First-principles data

* Mg5Pd2Ag (Pbam): r2SCAN meta-GGA R(450 nm) 63 %, R(550 nm) 76 %, R(633 nm) 74 %, R(650 nm) 73 %
* MnPtZnGa (I-4m2): r2SCAN meta-GGA R(450 nm) 62 %, R(550 nm) 54 %, R(633 nm) 53 %, R(650 nm) 53 %
* TiS (Pnma): r2SCAN meta-GGA R(450 nm) 47 %, R(550 nm) 49 %, R(633 nm) 49 %, R(650 nm) 49 %
* terbium dodecaboride (Fm-3m): r2SCAN meta-GGA R(450 nm) 36 %, R(550 nm) 33 %, R(633 nm) 29 %, R(650 nm) 27 %
* Y8AuGe3Te4 (R-3m): r2SCAN+rVV10 R(450 nm) 35 %, R(550 nm) 35 %, R(633 nm) 37 %, R(650 nm) 37 %
* Cu2Ag3Au3 (Immm): r2SCAN meta-GGA R(450 nm) 53 %, R(550 nm) 70 %, R(633 nm) 86 %, R(650 nm) 89 %
* Sc2GaSi2 (P4/mbm): r2SCAN meta-GGA R(450 nm) 57 %, R(550 nm) 53 %, R(633 nm) 53 %, R(650 nm) 52 %
* CaAuBi (R3m): r2SCAN+rVV10 R(450 nm) 47 %, R(550 nm) 47 %, R(633 nm) 46 %, R(650 nm) 47 %